Computed values

Calculations on Pd (Fm-3m) (in shear on (111) along [1-10], other stresses relaxed) with r2SCAN (remark: a lower, probably false magnetic state was set aside) yield a lowest phonon frequency at 15.8% shear strain (small-supercell wavevectors, translational modes excluded, negative if imaginary) of 1.67 THz.
With r2SCAN, we obtain for NiSi (Pnma) (MnP-type phase, cell edges b < a < c, stretched along [101] with zero transverse and shear stresses) a minimum phonon frequency over q-points commensurate with a small supercell at a tensile strain of 3.8% (excluding acoustic modes at Γ, imaginary given as negative) of 3.78 THz.
With r2SCAN, we obtain for Ir (Fm-3m) (in shear on (001) along [100], other stresses relaxed) a lowest phonon frequency at 7% shear strain (small-supercell wavevectors, translational modes excluded, negative if imaginary) of 2.35 THz and a lowest phonon frequency at 10.5% shear strain (small-supercell wavevectors, translational modes excluded, negative if imaginary) of 1.19 THz.
With r2SCAN, we obtain for LiTaO₃ (R3c) (LiNbO₃-type, uniaxial strain perpendicular to (10-10), lateral lattice parameters fixed) a minimum phonon frequency over q-points commensurate with a small supercell at a tensile strain of 7.5% (excluding acoustic modes at Γ, imaginary given as negative) of 2.24 THz.
With r2SCAN, we obtain for GaAs (F-43m) (stretched along [221], otherwise unconstrained) a minimum phonon frequency over q-points commensurate with a small supercell at a tensile strain of 15% (excluding acoustic modes at Γ, imaginary given as negative) of 1.99 THz.
Calculations on CoSi2 (Fm-3m) (fluorite-type structure, in tension along [100], other stresses relaxed) with r2SCAN (remark: run without spin, though a magnetic state lies lower at the highest stress) yield a minimum phonon frequency over q-points commensurate with a small supercell at a tensile strain of 12.5% (excluding acoustic modes at Γ, imaginary given as negative) of 1.26 THz.
Calculations on TaN (P-6m2) (WC structure, sheared on (0001) along [1-100] with a constant superimposed hydrostatic tensile stress of 2 GPa, otherwise relaxed, stress and strain measured from the prestressed state) with r2SCAN yield a lowest phonon frequency at 14% shear strain (small-supercell wavevectors, translational modes excluded, negative if imaginary) of 3.19 THz.
Calculations on Al (Fm-3m) (under a constant hydrostatic pressure of 4 GPa, in tension along [100], other stresses relaxed, stress and strain counted from the hydrostatic state) with r2SCAN (remark: past the first instability in r2SCAN) yield a minimum phonon frequency over q-points commensurate with a small supercell at a tensile strain of 20% (excluding acoustic modes at Γ, imaginary given as negative) of -1.74 THz, a minimum phonon frequency over q-points commensurate with a small supercell at a tensile strain of 22.5% (excluding acoustic modes at Γ, imaginary given as negative) of -2.35 THz, a minimum phonon frequency over q-points commensurate with a small supercell at a tensile strain of 25% (excluding acoustic modes at Γ, imaginary given as negative) of -2.75 THz and a minimum phonon frequency over q-points commensurate with a small supercell at a tensile strain of 27.5% (excluding acoustic modes at Γ, imaginary given as negative) of -3.11 THz.
With r2SCAN, we obtain for Si₃N₄ (P6₃/m) (β-Si₃N₄-type lattice, compressed along [2-1-10], other strains unconstrained) (remark: the structure may change to another form before the highest stress) a lowest vibrational frequency of a small supercell strained 24% in compression (rigid translations removed, imaginary shown as negative) of 3.69 THz.
Calculations on LiNbO3 (R3c) (LiNbO3-type structure, in hydrostatic tension) with r2SCAN (remark: past the first instability in r2SCAN) yield a lowest phonon frequency at 4.5% mean linear strain (small-supercell wavevectors, translational modes excluded, negative if imaginary) of 2.40 THz.
With r2SCAN, we obtain for Ta (Im-3m) (one-dimensional strain normal to (111), laterally clamped) (remark: past the first instability in r2SCAN) a minimum phonon frequency over q-points commensurate with a small supercell at a tensile strain of 27% (excluding acoustic modes at Γ, imaginary given as negative) of -0.84 THz, a minimum phonon frequency over q-points commensurate with a small supercell at a tensile strain of 30% (excluding acoustic modes at Γ, imaginary given as negative) of -1.10 THz and a minimum phonon frequency over q-points commensurate with a small supercell at a tensile strain of 33% (excluding acoustic modes at Γ, imaginary given as negative) of -1.23 THz.
Calculations on Co (P6₃/mmc) (pulled along [2-1-10] under a steady isostatic pressure of 4 GPa, otherwise free to deform, stress and strain zeroed after pressurization) with PBEsol yield a minimum phonon frequency over q-points commensurate with a small supercell at a tensile strain of 7.5% (excluding acoustic modes at Γ, imaginary given as negative) of 3.36 THz.
Calculations on SiO₂ (P3₁21) (low-quartz structure, compression ∥ [2-1-10], zero lateral and shear stresses) with r2SCAN yield a lowest vibrational frequency of a small supercell strained 16% in compression (rigid translations removed, imaginary shown as negative) of 2.60 THz.
With r2SCAN, we obtain for SiC (P6₃mc) (polytype 4H, laterally constrained uniaxial deformation normal to (10-10)) a minimum phonon frequency over q-points commensurate with a small supercell at a tensile strain of 15% (excluding acoustic modes at Γ, imaginary given as negative) of 5.72 THz.
With r2SCAN, we obtain for WSi₂ (I4/mmm) (C11b structure, uniaxial [100] tension superimposed on a constant hydrostatic tensile stress of 2 GPa, other stress components relaxed, stress and strain relative to the hydrostatic state) (remark: past the first instability in r2SCAN) a minimum phonon frequency over q-points commensurate with a small supercell at a tensile strain of 15% (excluding acoustic modes at Γ, imaginary given as negative) of -2.07 THz.
With r2SCAN, we obtain for Rh (Fm-3m) (under (001)[100] shear, all other stress components relaxed) a lowest phonon frequency at 12.2% shear strain (small-supercell wavevectors, translational modes excluded, negative if imaginary) of 1.31 THz.
Calculations on Si (Fd-3m) (under (111)[11-2] shear, all other stress components relaxed) with r2SCAN yield a lowest phonon frequency at 28% shear strain (small-supercell wavevectors, translational modes excluded, negative if imaginary) of 3.51 THz.
Calculations on Al₂O₃ (R-3c) (corundum-type, [0001] tensile loading, remaining stresses kept at zero) with r2SCAN yield a minimum phonon frequency over q-points commensurate with a small supercell at a tensile strain of 10% (excluding acoustic modes at Γ, imaginary given as negative) of 5.51 THz and a minimum phonon frequency over q-points commensurate with a small supercell at a tensile strain of 12.5% (excluding acoustic modes at Γ, imaginary given as negative) of 5.02 THz.
With r2SCAN, we obtain for TiN (Fm-3m) (tensile axis [111], superimposed isotropic tension held at 2 GPa, remaining stresses relaxed, with the hydrostatically expanded crystal as the stress and strain reference) (remark: past the first instability in r2SCAN) a minimum phonon frequency over q-points commensurate with a small supercell at a tensile strain of 15% (excluding acoustic modes at Γ, imaginary given as negative) of -1.22 THz, a minimum phonon frequency over q-points commensurate with a small supercell at a tensile strain of 22.5% (excluding acoustic modes at Γ, imaginary given as negative) of -5.20 THz and a minimum phonon frequency over q-points commensurate with a small supercell at a tensile strain of 35% (excluding acoustic modes at Γ, imaginary given as negative) of -13.06 THz.
Calculations on Pt (Fm-3m) (in shear on (111) along [-1-12], other stresses relaxed) with r2SCAN (remark: a lower, probably false magnetic state was set aside; past the first instability in r2SCAN) yield a lowest phonon frequency at 7% shear strain (small-supercell wavevectors, translational modes excluded, negative if imaginary) of 1.72 THz and a lowest phonon frequency at 12.2% shear strain (small-supercell wavevectors, translational modes excluded, negative if imaginary) of 1.18 THz.
With r2SCAN, we obtain for RuAl (Pm-3m) (stretched along [111], otherwise unconstrained) (remark: run without spin, though a magnetic state lies lower at the highest stress; past the first instability in r2SCAN) a minimum phonon frequency over q-points commensurate with a small supercell at a tensile strain of 15% (excluding acoustic modes at Γ, imaginary given as negative) of -1.48 THz.
With r2SCAN, we obtain for Ga₂O₃ (C2/m) (isostructural with β-Ga2O3, cell edges b < c < a, β = 104°, stretched by the same strain in all directions within (010), free to relax perpendicular to that plane) a minimum phonon frequency over q-points commensurate with a small supercell at a biaxial strain of 4% (excluding acoustic modes at Γ, imaginary given as negative) of 3.17 THz and a minimum phonon frequency over q-points commensurate with a small supercell at a biaxial strain of 6% (excluding acoustic modes at Γ, imaginary given as negative) of 3.00 THz.
Calculations on Cu (Fm-3m) (stretched along [111], otherwise unconstrained) with r2SCAN (remark: past the first instability in r2SCAN) yield a minimum phonon frequency over q-points commensurate with a small supercell at a tensile strain of 12.5% (excluding acoustic modes at Γ, imaginary given as negative) of 1.47 THz, a minimum phonon frequency over q-points commensurate with a small supercell at a tensile strain of 15% (excluding acoustic modes at Γ, imaginary given as negative) of 0.52 THz and a minimum phonon frequency over q-points commensurate with a small supercell at a tensile strain of 17.5% (excluding acoustic modes at Γ, imaginary given as negative) of -1.14 THz.
With r2SCAN, we obtain for NiAl (Pm-3m) ((110)[001] shear at a constant hydrostatic pressure of 8 GPa, other stress components relaxed, stress and strain relative to the hydrostatic state) a lowest phonon frequency at 14% shear strain (small-supercell wavevectors, translational modes excluded, negative if imaginary) of 2.68 THz and a lowest phonon frequency at 17.5% shear strain (small-supercell wavevectors, translational modes excluded, negative if imaginary) of 1.53 THz.